compound	symmetry	system	theory	remark	result
B<sub>2</sub>NP	I-42d, tetragonal	-2.4% (001) biaxial strain	PBEsol on HSE06 bands with spin–orbit coupling	-	300 K electron mobility averaged over x, y and z 983.2 cm²/Vs; μ<sub>n</sub> (300 K, normal to strain plane) 1410 cm²/Vs; orientation-averaged mobility of holes at 300 K 286.6 cm²/Vs; 300 K average hole mobility in the plane of the applied strain 258.6 cm²/Vs
Na<sub>3</sub>Li<sub>3</sub>TePo<sub>2</sub>	Imm2, orthorhombic	under uniaxial strain of +2.25% in the [001] direction, other dimensions fixed	GGA-PBEsol	without LO-TO splitting	highest Γ-point phonon frequency 249 1/cm
Ag<sub>2</sub>Zn<sub>3</sub>Al<sub>3</sub>	R32, rhombohedral	-	PET-OMAD-S (machine-learned potential)	-	single-crystal elastic constant C44 43.64 GPa; ν<sub>VRH</sub> 0.326; aggregate compressional wave velocity V<sub>P</sub> 4.650 km s⁻¹; polycrystalline transverse sound velocity 2.361 km s⁻¹; Θ<sub>D</sub> (elastic) 315.6 K
ZrTiP2O	C2/m	-	HSE	-	theoretical band gap 0.00 eV
ordered MgLaCuSi<sub>1.5</sub>Ge<sub>0.5</sub>	C2, monoclinic	in the Mg<sub>2</sub>La<sub>2</sub>Ag<sub>2</sub>Si<sub>3</sub>Ge lattice	PET-MAD-S 1.6 (machine-learned potential)	-	lowest ω<sub>opt</sub>(Γ) (< 0 if imaginary) 53.10 1/cm
Ca<sub>2</sub>Au	I4/mmm, tetragonal	-	optB88-vdW	-	theoretical band gap 0.00 eV
NaCdIrH<sub>6</sub>	F-43m, cubic	-	HSE	-	cell volume per atom 9.4 Å3/atom
ordered Sc<sub>0.25</sub>Al<sub>0.75</sub>N	P3m1, trigonal	-	GW (G₀W₀@LDA)	-	theoretical band gap 4.42 eV
TiRh<sub>4</sub>Al<sub>3</sub>	I4/mmm, tetragonal	-	r2SCAN+SOC	-	D(E) averaged from about 0.2 eV below to about 0.2 eV above E<sub>F</sub> 0.580 states/eV per atom
ordered Al<sub>0.5</sub>In<sub>0.5</sub>GaS<sub>2</sub>Se	P1, triclinic	-	GGA-PBEsol	doubtful: it relaxed to a cell whose proportions differ from the given one's by over 8%	static dielectric constant ε<sub>0</sub> 10.8
VCo<sub>2</sub>	Immm, orthorhombic	-	r²SCAN	doubtful	volumetric mass density 8.171 g/cm³; avg. NN distance r<sub>NN</sub> 2.492 Å; unit-cell parameter a 2.497 Å; unit-cell edge length b 3.631 Å; c lattice constant 7.567 Å; avg. NN distance at the Co site (12 neighbors) 2.527 Å
TiTaMo<sub>2</sub>	F-43m, cubic	-	r²SCAN	-	D(E) averaged from about 0.2 eV below to about 0.2 eV above E<sub>F</sub> 1.079 states/eV per atom; Fermi velocity averaged over the Fermi surface 5.326 10⁵ m/s; ħω_p (directional average) 7.603 eV; direction-averaged ρλ 5.155 10⁻¹⁶ Ω m²
Mg3ZnTe4	P-43m	-	BLYP	-	cell volume per atom 34.8 Å3/atom
Bi<sub>12</sub>SnO<sub>20</sub>	I23, cubic	[111] axis strained uniaxially by -2.4%	HSE	-	cell volume per atom 16.3 Å3/atom
ScZrRh2	Fm-3m	-	PET-OMAD-S (machine-learned potential)	-	G<sub>VRH</sub> 31.49 GPa; Hill-averaged Young's modulus 88.49 GPa; single-crystal elastic constant C11 173.8 GPa; single-crystal elastic constant C12 146.5 GPa; single-crystal elastic constant C44 54.59 GPa; ν<sub>VRH</sub> 0.405
AgAu<sub>3</sub>Br<sub>3</sub>I	Cm, monoclinic	-	r²SCAN	-	effective mass of electrons 0.65 m0
fluorite-type PtSn2	Fm-3m	+2.4% biaxial strain in the (110) plane, other dimensions held	optB88-vdW	without LO-TO splitting	highest Γ-point phonon frequency 119 1/cm
Zn<sub>2</sub>AgGa	P4/mmm, tetragonal	-	GGA-PBEsol	without LO-TO splitting	highest Γ-point phonon frequency 166 1/cm
elpasolite-type Cs<sub>2</sub>AgInF<sub>6</sub>	-	-	GLLB-SC	-	theoretical band gap 5.33 eV
Zr<sub>2</sub>Ag<sub>3</sub>	I4/mmm, tetragonal	-	SevenNet-0 (machine-learned potential)	-	lowest ω<sub>opt</sub>(Γ) (< 0 if imaginary) 74.54 1/cm
GaPOS<sub>3</sub>	P1, triclinic	[001] axis strained uniaxially by -1.2%	HSE	-	theoretical direct gap E<sub>g</sub>,dir 4.246 eV
HfRhBi	F-43m	-	r2SCAN+rVV10	-	E<sub>form</sub> -0.74 eV per atom
MgLu<sub>2</sub>HfO<sub>6</sub>	R-3, rhombohedral	-	GGA-PBEsol	-	single-crystal elastic constant C33 125.6 GPa; single-crystal elastic constant C44 44.99 GPa; ν<sub>VRH</sub> 0.245; aggregate compressional wave velocity V<sub>P</sub> 4.901 km s⁻¹; polycrystalline transverse sound velocity 2.848 km s⁻¹; Θ<sub>D</sub> (elastic) 405.7 K
Ni<sub>2</sub>PbO<sub>4</sub>	Fd-3m, cubic	-	GGA-PBEsol	-	magnetic moment 0.29 Bohr magnetons per atom